Computed values

We ran LAK on neutral Sb_i in BaPtSb (space group P-6m2, #187) (periodic cell with 24 atoms) and found that its D(E) averaged from about 0.4 eV below to about 0.4 eV above EF is 0.385 states/eV per atom.

When Li3Ag3Sn2 (space group Pmm2, #25) is calculated with rSCAN, the D(E) averaged from about 0.4 eV below to about 0.4 eV above EF is 0.280 states/eV per atom.

When Pt4Te5S3 (space group P3m1, #156) is calculated with r2SCAN+D3(BJ)-ATM+SOC, the D(E) averaged from about 0.4 eV below to about 0.4 eV above EF is 0.300 states/eV per atom.

We ran optB88-vdW on Pt2SSe2Te (space group P3m1, #156) and found that its D(E) averaged from about 0.4 eV below to about 0.4 eV above EF is 0.281 states/eV per atom.

When SnGe2 (space group Cm, #8) is calculated with DFT-PBEsol, the D(E) averaged from about 0.4 eV below to about 0.4 eV above EF is 0.092 states/eV per atom.

We ran DFT (LDA) on Ni4GeSi3 (space group R3, #146) and found that its D(E) averaged from about 0.4 eV below to about 0.4 eV above EF is 0.422 states/eV per atom.

We ran DFT-PBEsol on neutral O_i in NaAlSi (space group P4/nmm, #129) (periodic cell with 24 atoms) and found that its D(E) averaged from about 0.4 eV below to about 0.4 eV above EF is 0.167 states/eV per atom.

When neutral C_i in Ti3MoAl8 (space group Amm2, #38) (periodic cell with 36 atoms) is calculated with DFT (LDA), the D(E) averaged from about 0.4 eV below to about 0.4 eV above EF is 0.563 states/eV per atom.

We ran DFT-r2SCAN on neutral Se_i in petříčekite (copper diselenide) (periodic cell with 24 atoms) and found that its D(E) averaged from about 0.4 eV below to about 0.4 eV above EF is 0.437 states/eV per atom.

When a neutral Au vacancy (site 2 of 4) in AuAg2 (space group Cm) (36-atom cell) is calculated with DFT (LDA) (remark: doubtful), the D(E) averaged from about 0.4 eV below to about 0.4 eV above EF is 0.245 states/eV per atom.

We ran optB88-vdW on WMoTe4 (space group Pmn2_1, #31) and found that its D(E) averaged from about 0.4 eV below to about 0.4 eV above EF is 0.325 states/eV per atom.

We ran DFT-PBEsol on neutral V_N (next to 6 Nb) in TaNb2N3 (space group P-6m2, #187) (periodic cell with 24 atoms) and found that its D(E) averaged from about 0.4 eV below to about 0.4 eV above EF is 0.299 states/eV per atom.